With BEEF-vdW on rev-vdW-DF2 geometries, we obtain for an ordered monolayer of the thiol C12H26S (R-SH → RS* + ½ H2, R = dodecyl) on bare Ag(111) (5.56 molecules per nm², 2 per cell) (remark: this kind of calculation missed its lab check; without the metal adatoms that real thiolates bind; such changes were mostly too negative) a work function difference (coated minus uncoated) of -0.69 eV.
With BEEF-vdW on rev-vdW-DF2 geometries, we obtain for an ordered monolayer of the carboxylic acid C7H5F9O2 (R-COOH → RCOO* + H*, R = 1H,1H,2H,2H-perfluorohexyl, H* on a surface anion) on bare Cu2O(111) (1.61 molecules per nm², 1 per cell) (remark: this kind of calculation missed its lab check; such changes were mostly too negative; a non-stoichiometric surface may be more stable; includes a rearrangement of the surface) a work function change upon coating (vacuum level shift, no band bending) of -0.51 eV.